Formula & Symmetry & System & Functional & Remark & Result \\
\hline
Sn$_2$Au$_2$Ba & No. 129 & relaxed using the r2SCAN functional & PBEsol & - & ballistic-limit conductance per cross-sectional area, current crossing the (001) plane 0.285 ×10¹⁵ S/m²; ballistic-limit conductance per cross-sectional area, current crossing the (100) plane 0.542 ×10¹⁵ S/m²; ballistic-limit conductance per cross-sectional area, current crossing the (110) plane 0.526 ×10¹⁵ S/m²; ballistic-limit conductance per cross-sectional area, current crossing the (101) plane 0.522 ×10¹⁵ S/m²; ballistic-limit conductance per cross-sectional area, current crossing the (111) plane 0.515 ×10¹⁵ S/m² \\
Ge diffusion along the Σ7 (321)[-111] symmetric tilt grain boundary in fcc Al & - & - & r2SCAN & this method missed its lab check & substitutional germanium energy relative to the most stable germanium state there 0.00 eV; relative stability of the Ge_Al–V_Al pair (energy above the most stable Ge state there) 0.29 eV; ΔE$_{int}$ for Ge (interstitial or interstitialcy, relative to the most stable Ge state there) 0.30 eV \\
In-Ga-Zn oxide (amorphous, 4:2:3 metal atomic ratio) & - & Zn atom (bonded to 4 O; 3.91 Å from the defect) at interstitial H (charge -1; as H on metal; nearest metals In at 1.9 Å, In at 2.1 Å, In at 3.0 Å, Zn at 3.3 Å and Ga at 3.6 Å) & LAK on r²SCAN geometries & such values missed their lab check; a learned potential made the glass; usually not the lowest form at this charge & QCC C_Q for Zn-67 33.5 MHz \\
indium gallium zinc oxide (InGaZnO$_4$) & No. 10 & W dopant on an In site neighboring antisite Zn on the Ga sublattice, cations ordered, energetically most favourable configuration at each charge & HSE06 & the supercell may bias an open shell's anisotropy; a charge isn't stable at this strain; not checked against measurements & formation energy relative to the unstrained crystal at +1.5% hydrostatic volume strain, defect charge 0 -14 meV; ΔE$_{form}$ (+2% biaxial strain, (001) plane, q = 0) 46 meV \\
amorphous Si:H at 10 at.% H concentration (cell composition H$_{12}$Si$_{108}$) & - & one H2 molecule & PBE0-D3(BJ) on r²SCAN+rVV10 geometries & not checked against measurements; a learned potential made the glass; for the intact gas, which may also react with the glass; in some cells the gas only turns or shifts at the saddle, or the barrier is only a lower bound for its path & 5-cell median of the bottleneck energy on the easiest permeation path through the glass, relative to the permeant in vacuum 1.28 eV; diffusion energy barrier ΔE$_{diff}$ (top of the easiest pathway through the glass, with the lowest-energy site as zero), median value for 5 cells 1.04 eV \\
the second intermediate in the aqueous cleavage of the Si-N bond of Si(NHSiH3)(NH2)2-NHSiH3 (a cluster model of silicon nitride) by H3PO4 & - & 3 further explicit waters, etchant at 1 mol/L, associative path; at this point: adduct & B3LYP-D4/C-PCM & - & interatomic distance r(Si-N) for the bond to the departing group 1.997 Å; internuclear separation R(Si–O) of the new bond 1.664 Å; angle of the new bond relative to the bond to the leaving group 86 deg \\
a-SiO$_2$ (4.1 OH/nm²) & - & reaction [C2H3O2]* + Ru(EtCp)(dmpd) → dmpd* + [C2H3O2]Ru(EtCp) (Ru(EtCp)(dmpd) = (2,4-dimethylpentadienyl)(ethylcyclopentadienyl)ruthenium) at a full inhibitor layer of acetic acid (bound by AcOH + OH* → C2H3O2* + H2O; 3.4 per nm²), less one molecule per cell,, slab cell with a surface area of 1.45 nm² & ωB97M-V//r²SCAN+rVV10 & not checked against measurements; a higher saddle may lie on the way; from a constrained structure, not a true saddle; one patch of a glass that a learned potential made; the slab has a lower form & transition-state energy relative to the separated reactants 3.42 eV; activation energy E$_a$ referenced to the adsorbed state 4.31 eV \\
decomposition SiFI3* → SiFI2* + I* over Si-terminated IrSi(011), indexed with b < a < c & - & - & rev-vdW-DF2 & not checked against measurements & reaction energy E$_{rxn}$, non-interacting separate adsorbates -1.90 eV \\
zb-GaN:Mg,Si with Mg on 12.5% and Si on 12.5% of cation sites & - & fully relaxed, single Ga$_{36}$Mg$_6$Si$_6$N$_{48}$ SQS & r²SCAN+rVV10 & - & mean net Bader charge of Ga 1.65 e; mean net Bader charge of Si 3.14 e; mean net Bader charge of Mg 1.69 e; mean net Bader charge of N -1.84 e \\
Ru & P63/mmc & step along [-12-10] on the (10-10) surface, unreconstructed, terrace ending in a close pair of planes, one layer high, from the vicinal (40-41) surface with terraces 16.9 Å wide, second lowest-energy edge termination in PBEsol, whose least coordinated atom is Ru with 6 neighbours, for the Ru atom with 11 neighbours within 3.15 Å & PBEsol & - & displacement Δz from the ideal bulk site along the outward normal of the vicinal surface -0.01 Å; average bond length change relative to bulk -1.4 %; centroid of the occupied d-projected DOS with respect to E$_F$ -3.40 eV \\
zinc-blende GaAs & F-43m & vanadium (V, which isn't a vacancy) on Ga's site, net spin 2 μB at charge 0 and 3 μB at charge -1 & r2SCAN & one charge would lose its carrier to a band; such barriers missed their lab check, and real ones can be far lower & classical activation energy for electron capture at charge 0, from the CC diagram 0.14 eV; Marcus electron-capture barrier, q = 0 0.14 eV; classical h⁺ capture barrier (CCD curve crossing, q$_{initial}$ = -1) 1.56 eV; activation barrier for capture of a hole at charge -1, Marcus model 1.62 eV \\
gas-phase dissociative ionization e⁻ + Ru(Me-amd)(CO)2 → Ru(CO)2 + Me-amd⁺ (rearranged) + 2 e⁻ & - & Me-amd: N,N'-dimethylacetamidinato & PBE0-D3(BJ)//ωB97X-D3(BJ) & not checked against measurements & minimum energy thermochemically required for the reaction at 0 K 12.15 eV \\
gaseous (SiH3)2O & - & name: disiloxane & ωB97X-D3(BJ) & - & Hirshfeld partial charge on the central silicon atom 0.40 e; stockholder (Hirshfeld) charge on each H atom attached solely to the central Si -0.08 e; Hirshfeld charge on the siloxo ligand -0.18 e \\
In-Ga-Zn oxide (amorphous, 5:1:3 metal atomic ratio) & - & Ga atom (with a share of the trapped electrons; neighbours O at 1.87, 1.87 and 1.98 Å; nearest metal In at 2.71 Å; 2.09 Å from the defect) at an O vacancy holding one H (charge -1; as H on metal; the missing O was bonded to 1 Ga and 2 Zn; nearest metals Zn at 2.0 Å, Zn at 2.0 Å, Ga at 2.1 Å, In at 2.6 Å and Ga at 3.3 Å) & LAK on r²SCAN geometries & such values missed their lab check; a learned potential made the glass; metals trap two of the electrons, and in HSE06 such forms are almost never as stable as charge +1; the sign means little, as η is near 1 & NQCC C_Q for Ga-71 15.5 MHz; η$_Q$ 0.81 \\
a-Al$_2$O$_3$/a-InGaZn$_4$O$_7$ stack & - & O atom (bonded to 3 Al at 1.77 to 1.85 Å; 1.6 Å into the amorphous Al2O3 from the interface) in a stack & HSE06 & one small model of the interface & q_O (IAO, ground state) -0.91 e \\
the reaction CH3CH(CH3)N* → CH3C(CH3)N* + H* on Si-terminated NiSi2(111) & - & - & rev-vdW-DF2 & not checked against measurements & reaction energy E$_{rxn}$, non-interacting separate adsorbates -0.27 eV \\
zinc-blende InP & F-43m & Ga on P's site, net spin 3 μB at charge +1 and 2 μB at charge 0 & DD-r²SCAN & the same atoms are lower as another defect; the spin is unsure & ε(0/+) − E$_v$ 0.46 eV; E$_c$ − ε(0/+) 1.02 eV \\
gaseous InF3(CO) & - & - & PBE0-D3(BJ) & - & distance from the central In to the ligand F atom 1.932 Å; distance from the central In to the ligand C atom 2.510 Å; intrinsic atomic orbital partial charge on the central indium 1.59 e; Bader charge of the central In atom 2.06 e \\
α-germanium(II) selenide & - & Zn interstitial & DD-RSH-CAM & a further charge may be stable; a lower state may be missing; this method missed its lab check & q$_{max}$ (stable charge states) 2 e; lowest thermodynamically stable charge state 0.00 e \\
c-elemental silicon & - & Au at a substitutional site neighboring the O interstitial, charge 0, spin 1/2, about Cs symmetry, nucleus: Si with 3 Si at 2.33 to 2.40 Å and 1 Au at 2.37 Å, 4.11 Å from the atom with the most spin & r²SCAN on HSE06 geometries & - & local spin population from Voronoi analysis 0.011 electrons \\
beta-trisilicon tetranitride & - & Cr dopant on a Si site, charge 0, spin 1, about Cs symmetry, nucleus: N with 2 Si at 1.73 Å and 1 Cr at 1.79 Å, 1.79 Å from the atom with the most spin & r²SCAN on HSE06 geometries & in a test radical the isotropic part was over 25% off the all-electron value & ¹⁴N isotropic hyperfine coupling constant -4.76 MHz; ¹⁴N dipolar HFCC A$_{dip}$ (A∥ = A$_{iso}$ + 2A_dip) 0.56 MHz \\
an adlayer of CH on Ir(211) & - & 1.09 nm² cell & rev-vdW-DF2 & lies above a mixture of thinner and denser layers in rev-vdW-DF2 & Φ(θ = 13.7 nm⁻²) 3.74 eV; average Bader charge per adsorbate at a coverage of 13.7 nm⁻² -0.30 e \\
2nd TS of Y-O scission in Y$_2$O$_3$ wet etching (etchant H$_3$PO$_4$, water solvent, cluster model Y(OH)F(H$_2$O)-OY(OH)$_2$(H$_2$O)) & - & 3 further explicit waters, etchant at 1 mol/L, a path on which the metal first binds the new group; at this point: Y-O forms & ωB97M-V/SMD//B3LYP-D4 & - & Y–O(leaving group) Wiberg bond index 0.47; charge of the central Y in Knizia's intrinsic atomic orbital scheme 1.48 e; IAO-derived partial atomic charge on the O being displaced -0.83 e; WBI of the forming Y–O bond 0.12 \\
4H-SiC & P63mc & Pt on C's site, 4H polytype, quasi-cubic (k) C site, charge +2 & HSE06 & from a small supercell, whose images affect the defect strongly & on-site IFC of Pt (softest axis) 19.7 eV/Å²; intermediate principal value of the onsite force-constant tensor Φ$_{ii}$ of the platinum atom 19.7 eV/Å²; Pt self-force constant along the stiffest principal axis 22.4 eV/Å² \\